Calculated properties

Task: estimate the r2SCAN result for TmCuO3 (space group R3c).
Answer: volume 10.7 Å3/atom

Task: estimate the r2SCAN+rVV10 result for BaI$_{3}$Br (space group #8).
Answer: volume 41.5 Å3/atom

Task: estimate the r2SCAN+U result for Li$_{6}$AlCrO$_{4}$F$_{4}$ (space group #160).
Answer: volume 8.2 Å3/atom

Q: What does r2SCAN+rVV10 give for RbTaPdAs2 (space group I-4m2)?
A: The volume is 24.3 Å3/atom.